DFT results

NaAgN2O6 (space group R-3)
functional: LDA
remark: doubtful: it includes the strain energy of another functional's geometry
energy of formation: -0.9 eV per atom